First-principles data

crystal  symmetry  system  method  result
Gd2TaNbO8  P2  -  HSE06 hybrid DFT  maximum spin magnetic moment on a single atom 6.843 Bohr magnetons; optical transition energy (median) 10.35 eV
ordered SnS0.25Se1.5Te0.25  P3m1, #156  under uniaxial strain of +4.5% in the [11-20] direction, other dimensions fixed  r2SCAN+D3(BJ)  mean distance to the closest neighbouring atom 2.703 angstrom; smallest first-neighbour distance of sulfur 2.600 angstrom; d_max from S to its first coordination shell 2.684 angstrom